Q: What does BEEF-vdW give for In6BiSb2Se3 (space group C2/m)?
A: The enthalpy of formation is -0.21 eV/atom.

Q: What does rSCAN give for V<sub>P</sub>[0] in As<sub>4</sub>Ca<sub>3</sub>P<sub>2</sub>Sr<sub>3</sub> (space group P-62m, No. 189) (36-atom supercell, referenced to the pure elements) (remark: doubtful: it includes the strain energy of another functional's geometry)?
A: The ΔE<sub>f</sub> is 2.18 eV.

Q: What does LDA give for Ni<sub>Ga</sub>[0] in Fe<sub>6</sub>GaN<sub>2</sub>Ni (space group Fm-3m, No. 225) (40-atom supercell, referenced to the pure elements)?
A: The ΔE<sub>f</sub> is 1.18 eV.

Q: What does PBEsol give for BCrF<sub>6</sub>In (space group P1, No. 1)?
A: The highest spin magnetic moment among all atomic sites is 3.362 μ_B and the 50th-percentile optical transition energy is 6.114 eV.

Task: estimate the HSE06 result for MnAl3 (space group Fmmm).
Answer: density of electronic states g(E) within roughly 0.4 eV on either side of the Fermi level 0.363 states/eV per atom, electron spin polarization in an energy window around E<sub>F</sub> -12.48 % and highest spin magnetic moment among all atomic sites 4.009 μ_B

Task: estimate the HSE06 result for a neutral Sr vacancy in SrNi3Si2 (space group P63/mmc) (36-atom cell).
Answer: density of electronic states g(E) within roughly 0.4 eV on either side of the Fermi level 0.353 states/eV per atom

Task: estimate the PBEsol result for the Al<sub>2</sub>CuRu (110) surface (space group Fm-3m, No. 225) (slab thickness = 8.4 Å).
Answer: workfunction 4.76 eV

Q: What does PET-OMat-S (machine-learned potential) give for Hf<sub>Yb</sub> in PdTlYb (space group P31m, No. 157) (1 of 9 replaced)?
A: The energy of substitution is 1.06 eV.

Q: What does r²SCAN+SOC give for Fe<sub>Zr</sub> in c-N<sub>4</sub>Zr<sub>3</sub> (1 of 12 replaced) (remark: doubtful: the moment doesn't fit the electron count, so bands are partly filled on this k-mesh)?
A: The cell spin magnetic moment is 4.136 μ_B, the highest spin magnetic moment among all atomic sites is 3.356 μ_B and the largest orbital moment magnitude on any atom is 0.013 μ_B.

Q: What does WC give for Ca4PoTe3 (space group Pm-3m) (remark: doubtful: it includes the strain energy of another functional's geometry)?
A: The mixing energy relative to CaPo and CaTe in the Fm-3m structure is 4.541 meV/atom.

Q: What does SevenNet-0 (machine-learned potential) give for Ru4Cu3O12 (space group Im-3)?
A: The bulk modulus is 213 GPa.

Q: What does r²SCAN+SOC give for V<sub>N</sub>[0] (site 3 of 6) in CHf<sub>6</sub>N<sub>6</sub>Zr (space group R3m, No. 160) (56-atom supercell, referenced to the pure elements) (remark: doubtful: it includes the strain energy of another functional's geometry)?
A: The ΔE<sub>f</sub> is 3.49 eV.

Task: estimate the LDA result for Cd substituting for In in YSc2InN4 (space group Cmmm) (1 in 6).
Answer: cell spin magnetic moment 1 μ_B and highest spin magnetic moment among all atomic sites 0.154 μ_B

Task: estimate the PET-OMAD-S (machine-learned potential) result for Ge<sub>10</sub>PbS<sub>2</sub>Se<sub>10</sub>Sn (space group Cm, No. 8).
Answer: bulk modulus 46 GPa

Q: What does PBEsol give for V<sub>Zr</sub>[0] in CsCuSe<sub>3</sub>Zr (space group Cmcm, No. 63) (36-atom supercell, referenced to the pure elements)?
A: The ΔE<sub>f</sub> is 6.36 eV.

Task: estimate the HSE12s result for Cu<sub>Ag</sub> in AgAl<sub>3</sub>As<sub>2</sub>Te<sub>2</sub> (space group P-4m2, No. 115) (1 of 4 replaced).
Answer: calculated max. energy gap near E<sub>F</sub> 1.535 eV and calculated highest occupied to lowest unoccupied eigenvalue gap 1.535 eV

Task: estimate the r²SCAN result for Fe<sub>Ir</sub> in Br<sub>5</sub>ClCs<sub>2</sub>Ir (space group I4mm, No. 107) (1 of 4 replaced).
Answer: energy of substitution -0.77 eV

Task: estimate the HSE06 result for Ga<sub>Cu</sub>[0] (5-fold site) in Ca<sub>2</sub>Cu<sub>3</sub>Ga<sub>4</sub>Zn (space group P-4m2, No. 115) (30-atom supercell, referenced to the pure elements) (remark: doubtful: it includes the strain energy of another functional's geometry).
Answer: ΔE<sub>f</sub> -0.21 eV

Task: estimate the MS-PBEl result for a neutral vanadium-on-silver antisite (site 1 of 2) in Ag<sub>3</sub>Pd<sub>12</sub>V (space group P4/mmm, No. 123) (32-atom simulation cell) (remark: doubtful: the cells may be in different spin or electronic states, so their differences needn't come from the stated change).
Answer: density of electronic states g(E) within roughly 0.4 eV on either side of the Fermi level 1.001 states/eV per atom and cell spin magnetic moment 3.9 μ_B

Q: What does rVV10 give for V<sub>Zr</sub>[0] in HfS<sub>3</sub>TeZr (space group P-3m1, No. 164) (36-atom simulation cell)?
A: The density of electronic states g(E) within roughly 0.4 eV on either side of the Fermi level is 0.208 states/eV per atom.

Task: estimate the optB86b-vdW result for the HgTl (110) surface (space group Pm-3m, No. 221) (slab thickness = 5.3 Å).
Answer: workfunction 4.00 eV

Q: What does optB88-vdW give for the (100) surface of YIrPtSi2 (space group P4/nmm) (4.1 Å film)?
A: The workfunction is 4.63 eV.

Task: estimate the r²SCAN+D3(BJ) result for a 2D sheet of Br<sub>6</sub>CuPd (space group C2/m, No. 12) (thickness of 2 layers).
Answer: calculated bandgap 0.47 eV

As measured, undoped ScCuO2 (phase not stated) has an optical gap of 3.3 eV.
Task: estimate the HSE06 result for W substituting for Sc in 2H-ScCuO2 (space group P63/mmc) (25% W).
Answer: calculated max. energy gap near E<sub>F</sub> 0.266 eV and calculated highest occupied to lowest unoccupied eigenvalue gap 0.000 eV